Computed values

Formula  Case  Theory  E_surf [J m-2]
α-PbO2-type germanium(IV) oxide (100) surface  6.5 Å thin film  MACE-MPA-0+D3(BJ) (machine-learned potential)  1.86